{"compound": "GeHfO4", "space_group": "F-43m", "system": "substitutional Ga impurity at the Hf site (GaHf), 1 of 4 replaced", "method": "PBE", "net μ_spin per cell [μ_B]": 1, "maximum local spin moment [μ_B]": 0.244}
{"compound": "TaWS4", "space_group": "P-6m2", "system": "neutral Ta vacancy (VTa), 24 atoms/cell", "method": "PBE+D3(BJ)", "mean radial displacement of the defect's first coordination shell (positive outward) [Å]": 0.022, "maximum host-atom displacement Δr_max [Å]": 0.070}
{"compound": "WMo2", "space_group": "Fmmm", "system": "(100) surface, 7.8 Å film", "method": "r2SCAN+rVV10", "electronic density of states near the Fermi level (within about 0.2 eV) [states/eV per atom]": 0.887}
{"compound": "BaZnF4", "space_group": "Cmc21", "system": "(110) surface plane, film thickness 8.0 Å", "method": "PBE0@PBE", "calculated E_g^dir [eV]": 7.738}
{"compound": "Hf3TiC2N2", "space_group": "P4mm", "method": "PBE", "formation enthalpy [eV/atom]": -1.36}
{"compound": "KTaO3", "space_group": "P4/mmm", "system": "-1% biaxial strain in the (001) plane", "method": "HSE03", "calculated largest energy gap near the Fermi level [eV]": 3.192, "calculated HOMO-LUMO gap [eV]": 3.192, "expt.": "unstrained KTaO3 (perovskite): band gap 3.5 eV (indirect)"}
{"compound": "MoSiC2", "space_group": "P63mc", "system": "neutral antisite C on the Si sublattice (CSi), 32 atoms/cell", "method": "PBEsol", "electronic density of states near the Fermi level (within about 0.4 eV) [states/eV per atom]": 0.525}
{"compound": "Na2PtH4", "space_group": "I4/mmm", "method": "MACE-MPA-0 (machine-learned potential)", "formation enthalpy [eV/atom]": -0.44}
{"compound": "Ge2PBr", "system": "sheet, under +2% of biaxial strain in its plane", "method": "PBE", "calculated largest energy gap near the Fermi level [eV]": 1.073, "calculated HOMO-LUMO gap [eV]": 1.073}
{"compound": "zinc-blende InP", "space_group": "F-43m", "method": "PBE", "formation enthalpy [eV/atom]": -0.26, "expt.": "formation enthalpy -22 kcal/mol, or -0.477 eV/atom"}
{"compound": "BaSi", "space_group": "Cmcm", "system": "(001) surface plane, film thickness 12.5 Å", "method": "PBE", "electronic density of states near the Fermi level (within about 0.2 eV) [states/eV per atom]": 0.436}
{"compound": "NbMoAl6", "space_group": "P4/mmm", "system": "substitutional Ge impurity at the Al site (GeAl) (next to 8 Al and 4 Mo), 1 of 24 replaced", "method": "PW91", "remark": "doubtful: it includes the strain energy of another functional's geometry", "substitution energy [eV]": 0.92}